DFT results

DFT (r2SCAN) gives MnFeRhAl (P-4m2) an electric field gradient V_zz at Fe of 6.21 ×10²¹ V/m², an asymmetry parameter η of the Fe EFG tensor of 0.29, an electric field gradient V_zz at Rh of 3.74 ×10²¹ V/m² and an asymmetry parameter η of the Rh EFG tensor of 0.75.

DFT (r2SCAN) predicts that ordered Sr1.5Ca0.5Au3Sn2 (R-3m, #166) has an electric field gradient V_zz at Ca of -0.16 ×10²¹ V/m², an asymmetry parameter η of the Ca EFG tensor of 0.00, a modulus of the calcium nuclear quadrupole coupling e²Qq/h of 0.156 MHz and a highest NQR transition frequency for Ca of 0.033 MHz.